Simulation summary

| Formula | Method | Remark | Result |
|---|---|---|---|
| Al0.375Ga0.625Sb/Al0.1875Ga0.8125Sb heterojunction, pseudomorphic on GaSb(001) | HSE06+SOC | - | conduction band lineup (second layer measured from the first layer) -0.178 eV; valence band lineup (first layer measured from the second layer) -0.081 eV; calculated band gap Eg of the first layer 1.058 eV; calculated band gap Eg of the second layer 0.800 eV |
| In0.125Ga0.875As0.5625Sb0.4375/Al0.25Ga0.75As0.5Sb0.5 on GaP0.375Sb0.625(001) | HSE06+SOC | - | conduction band lineup (second layer measured from the first layer) 0.342 eV; valence band lineup (first layer measured from the second layer) 0.095 eV; calculated band gap Eg of the first layer 0.637 eV; calculated band gap Eg of the second layer 1.074 eV |
| BaSn0.5Ti0.5O3/LaScO3 heterojunction, pseudomorphic on KTaO3(001) | a dielectric-dependent hybrid+SOC | this method failed a lab check: barrier for electrons | conduction band lineup (second layer measured from the first layer) 1.487 eV |
| GaAs/In0.4375Ga0.5625As0.4375P0.5625 heterojunction, pseudomorphic on GaAs(001) | HSE06+SOC | - | conduction band lineup (second layer measured from the first layer) -0.041 eV; valence band lineup (first layer measured from the second layer) 0.176 eV; calculated band gap Eg of the first layer 1.304 eV; calculated band gap Eg of the second layer 1.439 eV |